Calculated properties

According to DFT (r2SCAN), HfW2O6 in P42/mnm has an atomic volume of 11.6 A^3/atom.
At the r²SCAN+U level, monoclinic Cr2 Cu1 F8 in P21/c shows an atomic volume of 12.7 A^3/atom.
At the DFT (PBE) level, monoclinic O10 Ru3 Sr2 in C2/m (no spin) shows an atomic volume of 13.2 A^3/atom.
At the DFT (r2SCAN) level, orthorhombic Mn2 Na1 O6 Pr1 in Pmn21 shows an atomic volume of 10.4 A^3/atom.
According to DFT (r2SCAN), rhombohedral Cl1 K1 O4 Si2 in R-3m has an atomic volume of 20.8 A^3/atom.
At the DFT (r2SCAN) level, cubic Ba3 O6 W1 in Fm-3m shows an atomic volume of 17.3 A^3/atom.
According to DFT (r2SCAN), monoclinic O4 Sb1 Y1 in P2/c has an atomic volume of 12.6 A^3/atom.
According to DFT (r2SCAN), K4Mn3FeTe8 in C2 has an atomic volume of 33.3 A^3/atom.
According to DFT (r2SCAN), Ra(N3)2 in P21/m has an atomic volume of 17.4 A^3/atom.
According to DFT (r2SCAN), orthorhombic ordered MnSb0.5As0.5 in Pnma has an atomic volume of 19.6 A^3/atom.
At the DFT (r2SCAN) level, cubic Eu1 Nb2 O6 Rb1 in Fm-3m shows an atomic volume of 13.1 A^3/atom.
At the DFT (r2SCAN) level, triclinic B2 Bi1 Br1 O4 in P-1 shows an atomic volume of 14.7 A^3/atom.